First-principles data

PET-OMat-S+D3(BJ) (machine-learned potential) run on C2Cl4N3P in Cmcm, no. 63, +1.5% equibiaxial strain in (010), other strain components zero finished: energy relative to the unstrained cell = 0.516 meV/atom, mean in-plane stress, positive in tension = 0.266 GPa
r2SCAN meta-GGA run on Cd3Hg4S3Se4 in R3m, no. 160 finished: calculated band gap = 0.0 eV
DFT (PBEsol) run on scandium disilicide (ScSi2) in I4/mmm, no. 139 finished: density of states within about 0.2 eV of the Fermi level = 0.985 states/eV per atom, mean Fermi velocity = 4.105 10⁵ m/s, energy relative to the Cmcm structure = 234.0 meV/atom
OFR2 run on U2PN2 in P-3m1, no. 164 finished: calculated band gap = 0.0 eV
DFT (PBEsol) run on zinc blende iron mononitride finished: density = 6.320 g/cm³, mean distance to the nearest neighbour = 1.813 Å, lattice constant a = 4.187 Å, mean distance from the Fe site to its 4 nearest neighbours = 1.813 Å; vs observed: a = 4.33 Å (γ″, zincblende)
DFT (PBEsol) run on Mn2Pd5Si in Pbam, no. 55, same cell size and shape as Mn2Ni5Si finished: density of states within about 0.4 eV of the Fermi level = 0.566 states/eV per atom, spin polarisation near the Fermi level = -31.71 %, largest spin moment on one atom = 3.492 μB
PBEsol+DMFT run on W2CrSe4Te2 in P3m1, no. 156, under 4 GPa finished: largest lasting moment of a d shell in the paramagnet = 0.171 μB, largest instantaneous moment of a d shell = 2.093 μB
PET-OMAD-S (machine-learned potential) run on Ga8AsP3Sb4 in C2, no. 5 finished: elastic Debye temperature = 301.4 K